First-principles data

formula	symmetry	case	method	remark	result
NbCoP	No. 189	-	LDA	doubtful: it includes the strain energy of another functional's geometry	formation energy -0.95 eV/atom
Ba2CN2Br2	No. 12	under biaxial strain of -1.5% in the (001) plane	PBEsol	-	static dielectric constant 8.1
Mo3S3Se2Te	Cm	+1.5% biaxial strain in the (001) plane	rVV10	-	energy relative to the unstrained cell 5.703 meV/atom; mean in-plane stress, positive in tension 2.871 GPa
TiTa3N4	No. 187	fixed TiMo3N4 cell	r²SCAN	-	phonon-limited resistivity at 300 K 37.4 μΩ cm